## LaMn₂PN [Cmcm, #63]
r2SCAN meta-GGA results
total magnetic moment per atom: 0.00 μ_B/atom

## Mn₃FeIr₂ [Amm2, #38]
r2SCAN meta-GGA results
total magnetic moment per atom: 0.07 μ_B/atom

## Ti₄CoIr [P3m1, #156]
r2SCAN meta-GGA results
remark: the magnetic order is undecided
total magnetic moment per atom: 0.32 μ_B/atom

## NbO₂F (niobium dioxyfluoride) [I4̄, #82]
r2SCAN meta-GGA results
total magnetic moment per atom: 0.00 μ_B/atom

## K₃Mg₂Mn₄Zn₆P₉ [Cm, #8]
r2SCAN meta-GGA results
total magnetic moment per atom: 0.00 μ_B/atom

## MoSeS [P-3m1]
r2SCAN+rVV10 results
total magnetic moment per atom: 0.00 μ_B/atom

## CuFeNbO₆ [P222, #16]
r2SCAN+U results
total magnetic moment per atom: 0.00 μ_B/atom

## NiAlSb [Pmmn, #59]
r2SCAN+rVV10 results
total magnetic moment per atom: 0.00 μ_B/atom

## TiGe₃N₅ [Pnma, #62]
r2SCAN+rVV10 results
total magnetic moment per atom: 0.00 μ_B/atom

## ordered CuGa₀.₅Al₁.₅PSe₂ [C2, #5]
r2SCAN+rVV10 results
total magnetic moment per atom: 0.00 μ_B/atom

## LiAgVO4 [Imma]
r2SCAN meta-GGA results
remark: the magnetic order is undecided
total magnetic moment per atom: 0.14 μ_B/atom

## CaCo3Cu5 [P3m1]
r2SCAN meta-GGA results
remark: the magnetic order is undecided
total magnetic moment per atom: 0.60 μ_B/atom

## LaScHfO₅ [Pna2₁, #33]
r2SCAN meta-GGA results
total magnetic moment per atom: 0.00 μ_B/atom

## Cu₃Si₂O₇ [P3̄m1, #164]
r2SCAN+U results
total magnetic moment per atom: 0.00 μ_B/atom

## Sr₂WO₄S [C2/c, #15]
r2SCAN meta-GGA results
total magnetic moment per atom: 0.00 μ_B/atom

## LaAlGe₃ [R3̄m, #166]
r2SCAN meta-GGA results
total magnetic moment per atom: 0.00 μ_B/atom

## CoPdGa [Pnma, #62]
r2SCAN meta-GGA results
total magnetic moment per atom: 0.00 μ_B/atom

## Be3P2 [I-42d]
r2SCAN+rVV10 results
total magnetic moment per atom: 0.00 μ_B/atom

## GaRhF6 [P-421m]
r2SCAN meta-GGA results
total magnetic moment per atom: 0.00 μ_B/atom

## Ta₂SiO₇ [Cmmm, #65]
r2SCAN+rVV10 results
total magnetic moment per atom: 0.00 μ_B/atom

## Ba₂WS₅ [P2₁/c, #14]
r2SCAN+rVV10 results
total magnetic moment per atom: 0.00 μ_B/atom

## perovskite SrHfS3 [Pnma]
r2SCANh results
total magnetic moment per atom: 0.00 μ_B/atom

## Ti2NiGe2 [Pmn21]
r2SCAN meta-GGA results
remark: the magnetic order is undecided
total magnetic moment per atom: 0.01 μ_B/atom

## V₂P₃ [Cmcm, #63]
r2SCAN+rVV10 results
total magnetic moment per atom: 0.00 μ_B/atom